Computed values

SrMg3Au [P21/m] was studied in r2SCAN meta-GGA, where its electrons per atom (filled shells, Au 5d) equals 9.8 and its band centre from the Fermi level (filled shells, Au 5d) equals -4.97 eV.
Within r2SCAN meta-GGA, Li3Sr2C6O6N6F [P63/m] is found to have an electrons per atom (filled shells, C 2p) of 1.7, a band centre from the valence band top (filled shells, C 2p) of -6.13 eV, an electrons per atom (filled shells, O 2p) of 4.8, a band centre from the valence band top (filled shells, O 2p) of -2.84 eV, an electrons per atom (filled shells, N 2p) of 3.9 and a band centre from the valence band top (filled shells, N 2p) of -3.23 eV.
Within r2SCAN meta-GGA, Ra2BiScO6 [Fm-3m] is found to have an electrons per atom (filled shells, O 2p) of 5.1 and a band centre from the valence band top (filled shells, O 2p) of -1.46 eV.
Within r2SCAN meta-GGA, Y2ScRhAl3Ge2 [Amm2] is found to have an electrons per atom (filled shells, Al 3p) of 2.2, a band centre from the Fermi level (filled shells, Al 3p) of -3.64 eV, an electrons per atom (filled shells, Ge 4s) of 1.3, a band centre from the Fermi level (filled shells, Ge 4s) of -9.31 eV, an electrons per atom (filled shells, Ge 4p) of 3.1 and a band centre from the Fermi level (filled shells, Ge 4p) of -3.18 eV.
Within r2SCAN meta-GGA, Cu2MnS3 [Fdd2] is found to have an electrons per atom (filled shells, Cu 3d) of 9.5, a band centre from the Fermi level (filled shells, Cu 3d) of -2.45 eV, an electrons per atom (filled shells, Mn 3d) of 5.3, a band centre from the Fermi level (filled shells, Mn 3d) of -2.96 eV, an electrons per atom (filled shells, S 3p) of 4.9 and a band centre from the Fermi level (filled shells, S 3p) of -3.60 eV.
MnN4H8Cl2 [C2/m] was studied in r²SCAN+rVV10, where its electrons per atom (filled shells, Cl 3p) equals 5.7 and its band centre from the valence band top (filled shells, Cl 3p) equals -3.08 eV.
ordered LiTlSe1.5S0.5 [C2] was studied in r²SCAN+rVV10, where its electrons per atom (filled shells, Tl 6s) equals 1.2, its band centre from the valence band top (filled shells, Tl 6s) equals -6.05 eV, its electrons per atom (filled shells, Tl 6p) equals 1.5, its electrons per atom (filled shells, Se 4p) equals 4.7, its band centre from the valence band top (filled shells, Se 4p) equals -1.56 eV and its electrons per atom (filled shells, S 3p) equals 4.8.
RbCr(SeO4)2 [P-3] was studied in r2SCAN meta-GGA, where its electrons per atom (filled shells, O 2p) equals 4.9 and its band centre from the valence band top (filled shells, O 2p) equals -3.37 eV.
Ba2CdSbP [P21/m] was studied in r²SCAN+rVV10, where its electrons per atom (filled shells, Ba 5p) equals 6.0, its band centre from the valence band top (filled shells, Ba 5p) equals -13.43 eV, its electrons per atom (filled shells, Cd 4d) equals 10, its band centre from the valence band top (filled shells, Cd 4d) equals -8.99 eV, its electrons per atom (filled shells, Sb 5s) equals 1.8 and its band centre from the valence band top (filled shells, Sb 5s) equals -8.67 eV.
Within r2SCAN meta-GGA, MgNiAs [P4/nmm] is found to have an electrons per atom (filled shells, Ni 3d) of 9.0, a band centre from the Fermi level (filled shells, Ni 3d) of -1.95 eV, an electrons per atom (filled shells, As 4s) of 1.7, a band centre from the Fermi level (filled shells, As 4s) of -12.01 eV, an electrons per atom (filled shells, As 4p) of 4.4 and a band centre from the Fermi level (filled shells, As 4p) of -4.22 eV.
Sc9In3O2 [P-3m1] was studied in r2SCAN meta-GGA, where its electrons per atom (filled shells, O 2p) equals 5.0 and its band centre from the Fermi level (filled shells, O 2p) equals -6.86 eV.
Within r²SCAN+rVV10, Rb2PtCl4F2 [I4/mmm] is found to have an electrons per atom (filled shells, Rb 4p) of 6.0, a band centre from the valence band top (filled shells, Rb 4p) of -8.55 eV, an electrons per atom (filled shells, Pt 5d) of 7.8, a band centre from the valence band top (filled shells, Pt 5d) of -3.22 eV, an electrons per atom (filled shells, Cl 3p) of 5.4 and a band centre from the valence band top (filled shells, Cl 3p) of -1.83 eV.
InAlTeO6 [P-31c] was studied in r2SCAN meta-GGA, where its electrons per atom (filled shells, In 5s) equals 0.5, its band centre from the valence band top (filled shells, In 5s) equals -5.10 eV, its electrons per atom (filled shells, In 5p) equals 0.7, its band centre from the valence band top (filled shells, In 5p) equals -3.49 eV, its electrons per atom (filled shells, Al 3p) equals 0.6 and its band centre from the valence band top (filled shells, Al 3p) equals -3.56 eV.
Yb2SnGe2 [P4/mbm] was studied in r2SCAN meta-GGA, where its electrons per atom (filled shells, Yb 5d) equals 1.8, its band centre from the Fermi level (filled shells, Yb 5d) equals -3.78 eV, its electrons per atom (filled shells, Yb 4f) equals 13.7, its band centre from the Fermi level (filled shells, Yb 4f) equals -0.33 eV, its electrons per atom (filled shells, Sn 5s) equals 1.3 and its band centre from the Fermi level (filled shells, Sn 5s) equals -6.99 eV.
ScZr2As2 [P4/mbm] was studied in r2SCAN meta-GGA, where its electrons per atom (filled shells, Sc 3d) equals 1.9, its band centre from the Fermi level (filled shells, Sc 3d) equals -1.63 eV, its electrons per atom (filled shells, Zr 4d) equals 3.2, its band centre from the Fermi level (filled shells, Zr 4d) equals -2.30 eV, its electrons per atom (filled shells, As 4s) equals 1.5 and its band centre from the Fermi level (filled shells, As 4s) equals -11.77 eV.
Within r2SCAN meta-GGA, ordered CaMg0.5Zn1.5Ge2 [P-4m2] is found to have an electrons per atom (filled shells, Zn 3d) of 10, a band centre from the Fermi level (filled shells, Zn 3d) of -7.88 eV, an electrons per atom (filled shells, Ge 4s) of 1.7, a band centre from the Fermi level (filled shells, Ge 4s) of -8.65 eV, an electrons per atom (filled shells, Ge 4p) of 3.9 and a band centre from the Fermi level (filled shells, Ge 4p) of -2.92 eV.
Rb2Mo2O5(C2O4)2·2H2O [P21/c] was studied in r²SCAN+U+rVV10, where its electrons per atom (filled shells, C 2p) equals 1.9, its band centre from the valence band top (filled shells, C 2p) equals -6.16 eV, its electrons per atom (filled shells, O 2p) equals 4.7 and its band centre from the valence band top (filled shells, O 2p) equals -2.96 eV.
La3Ga4Cl [I4/mcm] was studied in r2SCAN meta-GGA, where its electrons per atom (filled shells, La 5d) equals 2.0, its band centre from the Fermi level (filled shells, La 5d) equals -2.45 eV, its electrons per atom (filled shells, La 4f) equals 0.2, its band centre from the Fermi level (filled shells, La 4f) equals -1.73 eV, its electrons per atom (filled shells, Ga 4s) equals 1.1 and its band centre from the Fermi level (filled shells, Ga 4s) equals -6.20 eV.
Sc3Ir7Si4 [C2/m] was studied in r2SCAN meta-GGA, where its electrons per atom (filled shells, Sc 3d) equals 1.8, its band centre from the Fermi level (filled shells, Sc 3d) equals -2.62 eV, its electrons per atom (filled shells, Ir 5d) equals 8.1, its band centre from the Fermi level (filled shells, Ir 5d) equals -3.31 eV, its electrons per atom (filled shells, Si 3p) equals 2.9 and its band centre from the Fermi level (filled shells, Si 3p) equals -4.57 eV.
LiIn2PaSe4 [P2/m] was studied in r²SCAN+rVV10, where its electrons per atom (filled shells, In 5s) equals 1.8, its band centre from the valence band top (filled shells, In 5s) equals -3.29 eV, its electrons per atom (filled shells, In 5p) equals 1.0, its electrons per atom (filled shells, Pa 6d) equals 2.8, its electrons per atom (filled shells, Pa 5f) equals 1.6 and its band centre from the valence band top (filled shells, Pa 5f) equals -1.73 eV.
C14H10O5 [P-1] was studied in r²SCAN+rVV10, where its electrons per atom (filled shells, C 2p) equals 2.6, its band centre from the valence band top (filled shells, C 2p) equals -4.83 eV, its electrons per atom (filled shells, H 1s) equals 0.6, its band centre from the valence band top (filled shells, H 1s) equals -6.05 eV, its electrons per atom (filled shells, O 2p) equals 4.6 and its band centre from the valence band top (filled shells, O 2p) equals -4.18 eV.
Within r2SCAN meta-GGA, CaMgAl3 [I-4m2] is found to have an electrons per atom (filled shells, Al 3p) of 2.8 and a band centre from the Fermi level (filled shells, Al 3p) of -2.64 eV.
BaCeW2N6 [Amm2] was studied in r2SCAN meta-GGA, where its electrons per atom (filled shells, W 5d) equals 3.5, its band centre from the valence band top (filled shells, W 5d) equals -4.38 eV, its electrons per atom (filled shells, N 2p) equals 4.1 and its band centre from the valence band top (filled shells, N 2p) equals -2.97 eV.
Pd3AgGa2 [P4/mmm] was studied in r2SCAN meta-GGA, where its electrons per atom (filled shells, Ga 4p) equals 2.1 and its band centre from the Fermi level (filled shells, Ga 4p) equals -4.29 eV.